DFT results

Crystal, Symmetry, Case, Theory, Remark, Result
monoclinic HfO₂, P2₁/c, "Sc incorporated on the Hf sublattice neighboring a Cu interstitial defect (Sc_Hf–Cuᵢ), charge +1, spin 1/2, about C1 symmetry, nucleus: O with 1 Cu at 1.90 Å, 2 Hf at 2.10 to 2.17 Å and 1 Sc at 2.22 Å, 1.9 Å from the atom with the most spin", PBEsol on HSE06 geometries, -, isotropic hyperfine parameter a for ¹⁷O -26.8 MHz; electron–nuclear dipolar coupling constant T for ¹⁷O (A∥ = A_iso + 2T) -19.0 MHz; eQV_zz/h at the ¹⁷O nucleus -3.87 MHz; net spin within the atom's Voronoi cell 0.115 electrons
theta-Al₂O₃, -, "Ga incorporated on the Al sublattice neighboring a H interstitial defect (Ga_Al–Hᵢ), charge 0, spin 1/2, on the Al site with 4 O at a mean 1.77 Å, about C1 symmetry, nucleus: O with 1 Ga at 1.83 Å and 2 Al at 1.83 to 1.86 Å, 2.24 Å from the atom with the most spin", r2SCAN on HSE06 geometries, this charge is never the stable one; in a test radical the isotropic part was over 25% off the all-electron value, isotropic hyperfine parameter a for ¹⁷O -52.5 MHz; electron–nuclear dipolar coupling constant T for ¹⁷O (A∥ = A_iso + 2T) -9.19 MHz
monoclinic ZrO₂, -, "Cl incorporated on the O sublattice neighboring interstitial O (Cl_O–Oᵢ), charge -2, spin 1/2, on the O site with 3 Zr at a mean 2.09 Å, about C1 symmetry, nucleus: O with 3 Zr at 2.10 to 2.19 Å and 1 O at 2.37 Å, part of the defect, 3.4 Å from the atom with the most spin", r2SCAN on HSE06 geometries, in a test radical the isotropic part was over 25% off the all-electron value, isotropic hyperfine parameter a for ¹⁷O -3.45 MHz; electron–nuclear dipolar coupling constant T for ¹⁷O (A∥ = A_iso + 2T) -0.89 MHz
ordered Hf₀.₅Zr₀.₅O₂, Pc, "Ga incorporated on the Hf sublattice neighboring a missing O atom (Ga_Hf–V_O), polar orthorhombic phase, Hf and Zr in alternate (001) planes, charge +2, spin 1/2, on the O site with 2 Hf and 1 Zr at a mean 2.11 Å, about C1 symmetry, nucleus: O with 1 Hf at 2.07 Å, 2 Zr at 2.07 to 2.19 Å and 1 Ga at 2.37 Å, 2.71 Å from the atom with the most spin", r2SCAN on HSE06 geometries, in a test radical the isotropic part was over 25% off the all-electron value, isotropic hyperfine parameter a for ¹⁷O -9.75 MHz; electron–nuclear dipolar coupling constant T for ¹⁷O (A∥ = A_iso + 2T) -7.14 MHz